Calculated properties

AlB3N2P2, sheet, +3% biaxial strain in its plane by DFT-PBEsol => strain energy E_s 23.18 meV/atom, average in-plane stress σ_2D (+ tensile, − compressive) 6.168 N/m